## Mg2Ge3O8 in C2/m, Mg on Ge's site, site 2a at 0 0 0, in the growth that favours it most
r2SCAN with HSE06 band edges results
remark: further charges may be stable
formation energy at the VBM for charge state -1: 5.40 eV
formation energy at the VBM for charge state -2: 7.47 eV